First-principles data

## bare TiN(100) surface, reaction Mo(cht)(CO)3 → Mo(cht)(CO)2* + CO* (Mo(cht)(CO)3 = tricarbonyl(cycloheptatriene)molybdenum) at a full inhibitor layer of trimethoxy(propyl)silane (bound by Si(nPr)(OMe)3 → SiC5H13O2* + CH3O*; 1.7 per nm²), supercell area 1.78 nm², p$_{gas}$ = 10 Pa
transition-state theory on r²SCAN+rVV10 results
remark: not checked against measurements; the top may be a constrained point on the way into the layer; with estimated vibrations
log10 A (s⁻¹), reaction from the adsorbed state, 250 °C: 13.1
log10 of the forward rate constant from the adsorbed state (s⁻¹) at 250 °C: -2.3

## native copper oxide modeled as Cu$_2$O(100) with 5.6 bridging OH nm⁻², reaction HfCl4 → HfCl4* (between the inhibitors) at a full inhibitor layer of 3-hexyne (bound by hexyne + H* → C6H11*; 2.8 per nm²), supercell area 1.43 nm², p$_{gas}$ = 10 Pa
transition-state theory on r²SCAN+rVV10 results
remark: not checked against measurements; a lower path may exist; from a constrained structure, not a true saddle; the top may be a constrained point on the way into the layer; with estimated vibrations
log10 A (s⁻¹), reaction from the adsorbed state, 250 °C: 13.8
log10 of the forward rate constant from the adsorbed state (s⁻¹) at 250 °C: -1.2

## clean Rh(111), reaction MoCl5 → MoCl4* + Cl* at a full inhibitor layer of butanethiol (bound by BuSH → C4H9S* + ½ H2; 7.0 per nm²), supercell area 0.99 nm², p$_{gas}$ = 10 Pa
transition-state theory on r²SCAN+rVV10 results
remark: not checked against measurements; a structure isn't fully relaxed; a surface atom is drawn up, over an unknown barrier; from a constrained structure, not a true saddle; r2SCAN+rVV10's magnetism here may be an artefact; the adsorbed precursor is ionized, so this holds only at about one per cell; with estimated vibrations
log10 A (s⁻¹), reaction from the adsorbed state, 400 °C: 11.6
log10 of the forward rate constant from the adsorbed state (s⁻¹) at 400 °C: -22.5

## bare CoSi2(111), ending in a Si-Co-Si trilayer, reaction [C4H9S]* + Hf(NMe2)4 → NMe2* + [C4H9S]Hf(NMe2)3 (Hf(NMe2)4 = tetrakis(dimethylamido)hafnium) at a full inhibitor layer of butanethiol (bound by BuSH → C4H9S* + H*; 3.6 per nm²), less one molecule per cell,, 1.10 nm² cell, gas at 10 Pa
transition-state theory on r²SCAN+rVV10 results
remark: not checked against measurements; with estimated vibrations
log10 A (s⁻¹), reaction from the adsorbed state, 250 °C: 7.4
log10 of the forward rate constant from the adsorbed state (s⁻¹) at 250 °C: -5.6

## Ru(0001) + (2×2)-O_hcp at θ = 1/4, reaction [C6H5N]* + Hf(NMe2)4 → NMe2* + [C6H5N]Hf(NMe2)3 (Hf(NMe2)4 = tetrakis(dimethylamido)hafnium) at a full inhibitor layer of aniline (bound by aniline → C6H6N* + ½ H2; 4.0 per nm²), less one molecule per cell,, supercell area 1.76 nm², p$_{gas}$ = 10 Pa
transition-state theory on r²SCAN+rVV10 results
remark: not checked against measurements; the top may be a constrained point on the way into the layer; with estimated vibrations
log10 A (s⁻¹), reaction from the adsorbed state, 250 °C: 9.7
log10 of the forward rate constant from the adsorbed state (s⁻¹) at 250 °C: -11.9

## clean Cu(111), reaction HfCl4 → HfCl3* + Cl* at a full inhibitor layer of phenylphosphonic acid (bound by PhPO3H2 → PC6H6O3* + ½ H2; 4.7 per nm²), less one molecule per cell,, supercell area 1.48 nm², p$_{gas}$ = 10 Pa
transition-state theory on r²SCAN+rVV10 results
remark: not checked against measurements; from a constrained structure, not a true saddle; the inhibitors move aside, over an unknown barrier; the rate leaves out the wait in a deeper state, so may be far too fast; the top may be a constrained point on the way into the layer; with estimated vibrations
log10 A (s⁻¹), reaction from the adsorbed state, 250 °C: 12.1
log10 of the forward rate constant from the adsorbed state (s⁻¹) at 250 °C: 8.7

## amorphous MoO3 with 4.1 OH per nm² (a model of molybdenum's native oxide), reaction MoCp2H2 → MoH(C5H5)2* + H* (MoCp2H2 = bis(cyclopentadienyl)dihydridomolybdenum), 1.46 nm² cell, gas at 10 Pa
transition-state theory on r²SCAN+rVV10 results
remark: this method missed its lab check on sticking probabilities; one patch of a glass that a learned potential made; the path was followed in a higher electronic state
log10 A (s⁻¹), reaction from the adsorbed state, 250 °C: 13.0
log10 of the forward rate constant from the adsorbed state (s⁻¹) at 250 °C: 0.7
log10 of the back-reaction rate constant in s⁻¹ at 250 °C: 12.2
log10 of the gross forward rate per site in s⁻¹ at 250 °C, not corrected for the reverse reaction: 0.7

## bare W(110), reaction [C4H9S]* + SiH(NMe2)3 → NMe2* + [C4H9S]SiH(NMe2)2 (SiH(NMe2)3 = tris(dimethylamino)silane) at a full inhibitor layer of butanethiol (bound by BuSH → C4H9S* + ½ H2; 6.1 per nm²), less one molecule per cell,, 1.48 nm² cell, gas at 10 Pa
transition-state theory on r²SCAN+rVV10 results
remark: not checked against measurements; from a constrained structure, not a true saddle; the reference layer relaxed to a lower form; with estimated vibrations
log10 A (s⁻¹), reaction from the adsorbed state, 250 °C: 10.3
log10 of the forward rate constant from the adsorbed state (s⁻¹) at 250 °C: -32.0

## clean Mo(110), reaction InCp → In* + C5H5* (InCp = (cyclopentadienyl)indium) at a full inhibitor layer of butanethiol (bound by BuSH → C4H9S* + ½ H2; 5.9 per nm²), supercell area 1.54 nm², p$_{gas}$ = 10 Pa
transition-state theory on r²SCAN+rVV10 results
remark: not checked against measurements; a higher saddle may lie on the way; from a constrained structure, not a true saddle; other bonds change too; the inhibitors move aside, over an unknown barrier; the top may be a constrained point on the way into the layer; with estimated vibrations
log10 A (s⁻¹), reaction from the adsorbed state, 250 °C: 11.7
log10 of the forward rate constant from the adsorbed state (s⁻¹) at 250 °C: -9.3

## dimerized Si(100)-(2×1) slab bearing one NH$_2$ per dimer along one side of the row and one H per dimer along the other, reaction Si-H* + MoOCl4 → Si-MoOCl3* + HCl, supercell area 1.18 nm², p$_{gas}$ = 10 Pa
transition-state theory on r²SCAN+rVV10 results
remark: this method missed its lab check on sticking probabilities; an electron probably moves on adsorption; with estimated vibrations
log10 A (s⁻¹), reaction from the adsorbed state, 250 °C: 11.7
log10 of the forward rate constant from the adsorbed state (s⁻¹) at 250 °C: 2.3

## OH-terminated amorphous Al$_2$O$_3$ (7.2 OH nm⁻²), reaction O-H* + MoO2(acac)2 → O-MoO2(acac)* + Hacac (MoO2(acac)2 = bis(acetylacetonato)dioxomolybdenum) at a full inhibitor layer of bis(dimethylamino)dimethylsilane (bound by SiMe2(NMe2)2 + H* → SiC4H12N* + C2H7N; 1.8 per nm²), less one molecule per cell,, supercell area 1.11 nm², p$_{gas}$ = 10 Pa
transition-state theory on r²SCAN+rVV10 results
remark: not checked against measurements; crowded by its periodic images; from a constrained structure, not a true saddle; one patch of a glass that a learned potential made; the slab has a lower form; the true top may be higher; with estimated vibrations
log10 A (s⁻¹), reaction from the adsorbed state, 250 °C: 13.1

## bare NiAl(110), reaction Hf(NMe2)4 → Hf(NMe2)3* + NMe2* (Hf(NMe2)4 = tetrakis(dimethylamido)hafnium) at a full inhibitor layer of butanethiol (bound by BuSH → C4H9S* + ½ H2; 6.5 per nm²), 0.92 nm² cell, gas at 10 Pa
transition-state theory on r²SCAN+rVV10 results
remark: not checked against measurements; a surface atom is drawn up, over an unknown barrier; an inhibitor lifts off the surface, over an unknown barrier; an unconfirmed saddle; crowded by its periodic images; includes a rearrangement of the surface; with estimated vibrations
log10 A (s⁻¹), reaction from the adsorbed state, 250 °C: 8.5
log10 of the forward rate constant from the adsorbed state (s⁻¹) at 250 °C: -13.8

## distorted cubic TaN(100), bare, reaction HfCp2Cl2 → Hf(C5H5)Cl2* + C5H5* (HfCp2Cl2 = dichlorobis(cyclopentadienyl)hafnium), supercell area 1.54 nm², p$_{gas}$ = 10 Pa
transition-state theory on r²SCAN+rVV10 results
remark: this method missed its lab check on sticking probabilities; a higher saddle may lie on the way; a structure isn't fully relaxed; its electronic state is in doubt; the ideal slab's distortion is peculiar to this cell; the saddle covers only part of the step; with estimated vibrations
log10 A (s⁻¹), reaction from the adsorbed state, 250 °C: 13.0
log10 of the forward rate constant from the adsorbed state (s⁻¹) at 250 °C: 8.2

## amorphous Si3N4 with 4.3 F and 4.3 NH per nm², reaction N-H* + Ru(PhEt)(Et-chd) → N-Ru(Et-chd)(PhEt·H)* (Ru(PhEt)(Et-chd) = (1-ethyl-1,4-cyclohexadiene)(ethylbenzene)ruthenium), 1.16 nm² cell, gas at 10 Pa
transition-state theory on r²SCAN+rVV10 results
remark: this method missed its lab check on sticking probabilities; a higher saddle may lie on the way; a lower path may exist; crowded by its periodic images; its edge-sharing tetrahedra may be unusually reactive; one patch of a glass that a learned potential made; the slab has a lower form; with estimated vibrations
log10 A (s⁻¹), reaction from the adsorbed state, 250 °C: 13.4
log10 of the forward rate constant from the adsorbed state (s⁻¹) at 250 °C: -8.4

## (-111) facet of monoclinic HfO$_2$ bearing 2.3 terminal and 2.3 bridging hydroxyl (OH) groups per square nanometer, reaction Hf(NMe2)4 → Hf(NMe2)3* + NMe2* (Hf(NMe2)4 = tetrakis(dimethylamido)hafnium) at a full inhibitor layer of aniline (bound by aniline + OH* → C6H6N* + H2O; 4.6 per nm²), supercell area 1.31 nm², p$_{gas}$ = 10 Pa
transition-state theory on r²SCAN+rVV10 results
remark: not checked against measurements; from a constrained structure, not a true saddle; the inhibitors move aside, over an unknown barrier; with estimated vibrations
log10 A (s⁻¹), reaction from the adsorbed state, 250 °C: 6.5
log10 of the forward rate constant from the adsorbed state (s⁻¹) at 250 °C: -109.8

## OH-terminated amorphous SiO$_2$ (4.1 OH nm⁻²), reaction O-[C3H9Si]* + LaCp3 → O-La(C5H5)2* + [C3H9Si]C5H5 (LaCp3 = tris(cyclopentadienyl)lanthanum) at a full inhibitor layer of (dimethylamino)trimethylsilane (bound by SiMe3(NMe2) + H* → SiC3H9* + C2H7N; 2.8 per nm²), less one molecule per cell,, supercell area 1.45 nm², p$_{gas}$ = 10 Pa
transition-state theory on r²SCAN+rVV10 results
remark: not checked against measurements; one patch of a glass that a learned potential made; the slab has a lower form; with estimated vibrations
log10 A (s⁻¹), reaction from the adsorbed state, 250 °C: 11.5
log10 of the forward rate constant from the adsorbed state (s⁻¹) at 250 °C: -18.3

## H-covered Si$_{0.5}$Ge$_{0.5}$(100)-(2×1) in which both atoms of every dimer carry one H each, reaction MoCl5 → MoCl5* (in which the surface's Si-Ge bond parts), supercell area 1.22 nm², p$_{gas}$ = 10 Pa
transition-state theory on r²SCAN+rVV10 results
remark: this method missed its lab check on sticking probabilities; a structure isn't fully relaxed; one random arrangement of the alloy; other bonds change too; with estimated vibrations
log10 A (s⁻¹), reaction from the adsorbed state, 250 °C: 12.4
log10 of the forward rate constant from the adsorbed state (s⁻¹) at 250 °C: 5.0

## bare Pt(111), reaction [C4H7O]* + Hf(NMe2)4 → NMe2* + [C4H7O]Hf(NMe2)3* (Hf(NMe2)4 = tetrakis(dimethylamido)hafnium) at a full inhibitor layer of butanal (bound by butanal → C4H7O* + ½ H2; 5.4 per nm²), less one molecule per cell,, 1.67 nm² cell, gas at 10 Pa
transition-state theory on r²SCAN+rVV10 results
remark: not checked against measurements; from a constrained structure, not a true saddle; the reference layer relaxed to a lower form; with estimated vibrations
log10 A (s⁻¹), reaction from the adsorbed state, 250 °C: 9.2
log10 of the forward rate constant from the adsorbed state (s⁻¹) at 250 °C: -0.4

## bare Co(0001), reaction Co(CO)3(NO) → Co(CO)2(NO)* + CO*, 0.84 nm² cell, gas at 10 Pa
transition-state theory on r²SCAN+rVV10 results
remark: this method missed its lab check on sticking probabilities
log10 A (s⁻¹), reaction from the adsorbed state, 250 °C: 12.9
log10 of the forward rate constant from the adsorbed state (s⁻¹) at 250 °C: 11.9

## hydroxylated (0001) face of hexagonal wurtzite ZnO with OH in bridging positions at 5.6 groups per nm², reaction Ru(tmm)(CO)3 → Ru(tmm)(CO)2* + CO (Ru(tmm)(CO)3 = tricarbonyl(trimethylenemethane)ruthenium) at a full inhibitor layer of (dimethylamino)trimethylsilane (bound by SiMe3(NMe2) + H* → SiC3H9* + C2H7N; 2.8 per nm²), less one molecule per cell,, supercell area 1.44 nm², p$_{gas}$ = 10 Pa
transition-state theory on r²SCAN+rVV10 results
remark: not checked against measurements; from a constrained structure, not a true saddle; the polar slab has an unscreened field; with estimated vibrations
log10 A (s⁻¹), reaction from the adsorbed state, 250 °C: 12.5
log10 of the forward rate constant from the adsorbed state (s⁻¹) at 250 °C: -3.8

## disordered RuO$_2$/Ru(0001) with 3.8 OH nm⁻², a stand-in for ruthenium's native oxide, reaction O-H* + Ru(tmm)(CO)3 → O-Ru(CO)3(tmm·H)* (Ru(tmm)(CO)3 = tricarbonyl(trimethylenemethane)ruthenium) at a full inhibitor layer of acetylacetone (enol) (bound by Hacac + OH* → C5H7O2* + H2O; 2.5 per nm²), supercell area 1.57 nm², p$_{gas}$ = 10 Pa
transition-state theory on r²SCAN+rVV10 results
remark: not checked against measurements; one patch of a glass that a learned potential made; with estimated vibrations
log10 A (s⁻¹), reaction from the adsorbed state, 250 °C: 12.4
log10 of the forward rate constant from the adsorbed state (s⁻¹) at 250 °C: -5.3

## Ge(100)-2×1:H, with a single H on every dimer atom, reaction MoO2Cl2 → MoO2Cl2* (in which the surface's Ge-Ge bond parts), supercell area 1.28 nm², p$_{gas}$ = 10 Pa
transition-state theory on r²SCAN+rVV10 results
remark: this method missed its lab check on sticking probabilities; with estimated vibrations
log10 A (s⁻¹), reaction from the adsorbed state, 250 °C: 12.2
log10 of the forward rate constant from the adsorbed state (s⁻¹) at 250 °C: -1.2

## amorphous Si2N2O with 1.7 NH2, 3.4 OH and 3.4 NH per nm², reaction O-H* + Hf(NMe2)4 → O-Hf(NMe2)3* + HNMe2 (Hf(NMe2)4 = tetrakis(dimethylamido)hafnium) at a full inhibitor layer of (dimethylamino)trimethylsilane (bound by SiMe3(NMe2) + H* → SiC3H9* + C2H7N; 2.5 per nm²), 1.18 nm² cell, gas at 10 Pa
transition-state theory on r²SCAN+rVV10 results
remark: not checked against measurements; from a constrained structure, not a true saddle; its edge-sharing tetrahedra may be unusually reactive; one patch of a glass that a learned potential made; the slab has a lower form; with estimated vibrations
log10 A (s⁻¹), reaction from the adsorbed state, 250 °C: 6.0
log10 of the forward rate constant from the adsorbed state (s⁻¹) at 250 °C: -33.0

## amorphous TiO2 with 4.1 OH per nm², carrying the product of O-H* + Ru(chd)(CO)3 → O-Ru(CO)3(chd·H)*, reaction Ru(CO)3(chd·H)* + H2 → RuH(CO)3(chd·H)* + H* (with that H on an atom that held the fragment), 1.46 nm² cell, gas at 10 Pa
transition-state theory on r²SCAN+rVV10 results
remark: not checked against measurements; one patch of a glass that a learned potential made; the saddle may be that of another motion; with estimated vibrations
log10 A (s⁻¹), reaction from the adsorbed state, 250 °C: 12.2
log10 of the forward rate constant from the adsorbed state (s⁻¹) at 250 °C: -0.5